## rock-salt EuTe (Fm-3m)
BLYP results
remark: the same as its TO mode, since it is a metal in this method
ω_LO(q → 0): 92.2 cm⁻¹
observed: EuTe (phase not stated): zone-centre LO phonon 145 cm⁻¹ (1.8 K, resonant Raman scattering)

## tetragonal BiOBr (P4/nmm)
revPBE results
remark: it relaxed far from the starting structure; the highest of several in any direction
ω_LO(q → 0): 485 cm⁻¹

## anatase TiO2 (I41/amd)
HSEsol results
remark: the highest of several in any direction
ω_LO(q → 0): 901 cm⁻¹

## bismoclite (BiOCl)
r2SCAN results
remark: the highest of several in any direction
ω_LO(q → 0): 538 cm⁻¹